With HSE06-D3(BJ) on r2SCAN+rVV10 geometries, we obtain for a bilayer of WSiGeN4 (N-Ge-N-W-N-Si-N from the bottom) on WSi2N4 in AbBcBbA CaAbAaC stacking (registry given bottom first, anions in caps, strained to a shared lattice constant a) (remark: not checked against measurements; sensitive to the layer spacing, which this method didn't relax) an E$_{rel}$ vs. AbBcBbA BcCaCcB stacking of 6.75 meV per unit cell.